Computed values

crystal	case	method	Ru 3d5/2 binding energy (referenced to the Fermi level, calibrated to one measured line) [eV]	Ru 3d5/2 chemical shift referenced to the substrate's own Ru 3d5/2 line [eV]	initial-state contribution to the Ru 3d5/2 core-level shift relative to the substrate peak [eV]	relaxation contribution to the Ru 3d5/2 chemical shift with respect to the substrate peak [eV]
Ru(0001), with a quarter layer of O in hcp hollows (2×2)	surface Ru atom (bonded to O and 9 Ru, and to O of the adsorbate; 1.1 Å below the adsorbate-free surface's top heavy atom; one of 2 alike) beside intact adsorbed HCHO, coverage 0.99 per nm²	r²SCAN ΔSCF on r²SCAN+rVV10 geometries	280.29	0.29	0.32	-0.03